Calculated properties

At the r²SCAN+U level, monoclinic Ca₂MoO₄F in No. 12 shows a formation energy from the elements of -2.96 eV/atom. According to r²SCAN, Hf3ZrC4 in Pm-3m has a formation energy from the elements of -1.06 eV/atom. At the r²SCAN level, orthorhombic Hf₆CuC₄ in No. 63 shows a formation energy from the elements of -0.87 eV/atom. At the r²SCAN+rVV10 level, tetragonal Sr₈Bi₅S in No. 82 shows a formation energy from the elements of -1.27 eV/atom.